Simulation summary

## CuHg2GaTe4 [I-4], Mg substituting for Cu, 1 in 5
SevenNet-l3i5 (machine-learned potential) results
substitution energy: -1.25 eV

## Hf$_3$Ti$_2$Se$_8$Te$_2$, Sb on the Se site (site 1 of 8) in a sheet, 1/16 substitution
LDA results
remark: doubtful: it includes the strain energy of another functional's geometry
substitution energy: 2.03 eV

## SrYCuS3 [Cmcm], P substituting for S (5-fold site), 1 in 18
r2SCAN results
substitution energy: 2.90 eV

## L12 PtCu$_3$, Nb on the Pt site, 1/8 substitution
SCAN+rVV10 results
remark: doubtful: it includes the strain energy of another functional's geometry
substitution energy: 1.52 eV